ordered Si0.5Ge0.125Sn0.375 [Cm, No. 8], under biaxial strain of +2.4% in the (001) plane
functional: r²SCAN
V/N: 26.3 Å3/atom

CoAgGe2 [Pmn21]
functional: PBE
V/N: 16.8 Å3/atom